Compound, Space group, Theory, Enthalpy of formation [eV/atom]
ZnTiAs2S8, C2, rev-vdW-DF2, -0.47